Ba2Cr2Cu2S5Te (Pm, monoclinic) was studied in SCAN+rVV10, where its highest spin moment of any atom equals 3.070 Bohr magnetons.
Cu2CdZrTe4 (Aem2) was studied in r²SCAN (remark: doubtful: the cell is unstable against strain in DFT), where its B0 equals 46 GPa.
Pb2CdH6 (I4/mmm) was studied in PBEsol, where its formation energy from the elements equals 0.39 eV per atom.
CoRu5Sn6 (C2/m, monoclinic) (biaxially strained by +2.4% in the (001) plane) was studied in HSE06, where its computed band-gap energy equals 0.00 eV.
CoCu5Pt (R3m, rhombohedral) was studied in PBEsol, where its magnetic moment equals 0.22 Bohr magnetons per atom.
Within SOGGA11, GaIn3P3Sb (Amm2, orthorhombic) is found to have a lowest optical phonon frequency at Γ (imaginary shown as negative) of 26.10 1/cm.
Within AM05, Co3GeRuSi3 (R3, rhombohedral) (remark: doubtful: the smearing may have much effect on the result) is found to have a highest spin moment of any atom of 0.002 Bohr magnetons.
Within r²SCAN, Mg3Ga2P4 (C2/c) (at 6 GPa) is found to have an electron effective mass m* of 0.33 m_0.